Calculated properties

At the r²SCAN level, a vacancy of O next to a vacancy of O in HfO2 (Pca21) (in its lowest form at each charge) (remark: its two charges lie on unlike sites or axes; not checked against measurements) shows a transition level ε(+/0) measured from the VBM of 3.16 eV, a ∂(ε(+1/0) − E$_{VBM}$)/∂P of -10 meV/GPa and a ∂(E$_{CBM}$ − ε(+1/0))/∂P of 21 meV/GPa.
According to HISS, a substitutional germanium impurity at the nitrogen site in wurtzite AlN (P6$_3$mc) (total magnetization (μB): 2 for q = +3, 3 for q = +2) (remark: one charge is never the lowest (negative U); this method missed its lab check) has a transition level ε(3+/2+) measured from the VBM of 1.38 eV and a transition level ε(3+/2+) measured down from the CBM of 5.23 eV.
According to r²SCAN, Cd on Si's site in 4H-SiC (P63mc) (in its lowest form at each charge) (remark: not checked against measurements) has a transition level ε(0/−) measured from the VBM of 0.78 eV, a ∂(ε(0/-1) − E$_{VBM}$)/∂P of 3 meV/GPa and a ∂(E$_{CBM}$ − ε(0/-1))/∂P of -1 meV/GPa.
At the r²SCAN with HSE06 band edges level, a substitutional lithium impurity at the germanium site in GeSi$_3$ (P$\bar{4}$m2) (ordered alloy) (remark: a charge may not be stable; this method missed its lab check) shows a transition level ε(−/2−) measured from the VBM of 0.80 eV and a transition level ε(−/2−) measured down from the CBM of 0.13 eV.
According to r²SCAN, yttrium in an interstitial position in diamond cubic Si (Fd$\bar{3}$m) (total magnetization (μB): 2 for q = +1, 3 for q = 0) (remark: the spin is unsure; this method missed its lab check) has a transition level ε(+/0) measured from the VBM of 0.61 eV and a transition level ε(+/0) measured down from the CBM of 0.16 eV.
At the DD-RSH-CAM level, Ge on B's site in BN (F-43m) (remark: this method missed its lab check) shows a transition level ε(+/0) measured from the VBM of 6.41 eV and a transition level ε(+/0) measured down from the CBM of 0.13 eV.
According to HSE06 on r²SCAN geometries, an interstitial Pb atom in OSG (SiCOH) with two methyl groups per three Si atoms (cell average, taking the minimum-energy configuration from each cell) (remark: not checked against measurements; the glass is a bond-switching model) has a transition level ε(2+/+) measured from the VBM of 2.61 eV and a transition level ε(+/0) measured from the VBM of 4.11 eV.
At the HSE06 level, nitrogen at a substitutional site in diamond-cubic Ge (ground-state configuration in each charge state) shows a transition level ε(+/0) measured from the VBM of 0.24 eV, a ∂(ε(+1/0) − E$_{VBM}$)/∂P of 13 meV/GPa and a ∂(E$_{CBM}$ − ε(+1/0))/∂P of 39 meV/GPa.